Simulation summary

Calculations on Ge incorporated on the N sublattice in β-silicon nitride (charge -2, spin 1/2, on the N site with 3 Si at a mean 1.74 Å, about Cs symmetry, nucleus: N with 3 Si at 1.72 to 1.76 Å, 3.09 Å from the atom with the most spin) with r2SCAN on HSE06 geometries (remark: this charge is never the stable one; in a test radical the isotropic part was over 25% off the all-electron value) yield an a_iso(¹⁴N) of 32.0 MHz and a dipolar hyperfine coupling T of ¹⁴N (A∥ = A_iso + 2T) of 1.84 MHz. Calculations on a N vacancy defect in aluminum nitride (AlN) (charge 0, spin 1/2, about Cs symmetry, nucleus: N with 4 Al at 1.88 to 1.89 Å, 1.88 Å from the atom with the most spin) with PBEsol on HSE06 geometries yield an a_iso(¹⁴N) of 24.5 MHz, a dipolar hyperfine coupling T of ¹⁴N (A∥ = A_iso + 2T) of 2.59 MHz, a CQ(¹⁴N) of -0.08 MHz and a Voronoi spin population of the atom of 0.059 electrons. Calculations on a N vacancy defect complexed with a H interstitial defect in gallium nitride (GaN) (charge +1, spin 1/2, about Cs symmetry, nucleus: N with 4 Ga at 1.90 to 1.95 Å, 4.76 Å from the atom with the most spin) with r2SCAN on HSE06 geometries (remark: this charge is never the stable one; in a test radical the isotropic part was over 25% off the all-electron value) yield an a_iso(¹⁴N) of 9.63 MHz and a dipolar hyperfine coupling T of ¹⁴N (A∥ = A_iso + 2T) of 1.40 MHz.